Calculated properties

Q: What does DFT-r2SCAN give for trigonal Ti$_3$CoPt$_2$Si$_3$ (space group P3m1)?
A: The ΔE$_f$ is -0.47 eV per atom.

Q: What does DFT-r2SCAN give for orthorhombic TaMoAsP (space group Imm2) (+0.75% uniaxial strain along [100])?
A: The average volume per atom is 16.0 Å^3/atom.

Q: What does HSE12s give for monoclinic EuC$_2$ (space group C2/c)?
A: The largest local magnetic moment (spin contribution) is 6.916 μB.

Q: What does BEEF-vdW give for orthorhombic Y$_2$ZnIn (space group Imm2)?
A: The ΔE$_f$ is -0.34 eV per atom.